1. ScSi2NbO8 (I-4): r²SCAN+rVV10 hole eff. mass (directional harmonic avg.) 1.485 m0
2. HfTi2GeC4 (P3m1): r²SCAN mean atomic volume 13.4 Å^3/atom